First-principles data

According to r2SCAN, the Tb-Ni-Al compound Tb3Ni6Al2 [Im-3m] has a heat of formation of -0.54 eV atom⁻¹.